InGaZnO4, recoiling O atom, layered, Ga/Zn-ordered structure, axes b < a < c, bonded to 2 Ga and 2 Zn, 182-atom cell at 0 K, kicked along [-0.03 -1 -0.16], 44° from pointing at a bonded neighbour, on a line that passes 0.7 Å from the Ga atom 3.9 Å ahead
functional: r2SCAN molecular dynamics
remark: this method missed its lab check in oxides; may be off, as a trajectory didn't conserve energy well; may depend on the k-points and the cell's size; from the kinematics of one head-on collision with a free atom
threshold H ion energy for any lasting displacement damage: 73.5 eV
threshold He ion energy for any lasting displacement damage: 25.6 eV
threshold B ion energy for any lasting displacement damage: 17.0 eV
threshold F ion energy for any lasting displacement damage: 16.5 eV
threshold Ar ion energy for any lasting displacement damage: 20.1 eV
threshold As ion energy for any lasting displacement damage: 28.3 eV

boron nitride in F-43m, B primary knock-on atom (PKA), struck atom bonded to 4 N, 184 atoms per cell, 0 K, momentum transfer along [-1 0.15 0.55], 46° off the direction to a bonded atom, N lying 2.9 Å downrange at a lateral offset of 0.7 Å
functional: r2SCAN molecular dynamics
remark: not checked against measurements; from the kinematics of one head-on collision with a free atom
threshold H ion energy for any lasting displacement damage: 298 eV
threshold He ion energy for any lasting displacement damage: 118 eV
threshold B ion energy for any lasting displacement damage: 93.0 eV
threshold F ion energy for any lasting displacement damage: 101 eV
threshold Ar ion energy for any lasting displacement damage: 139 eV
threshold As ion energy for any lasting displacement damage: 211 eV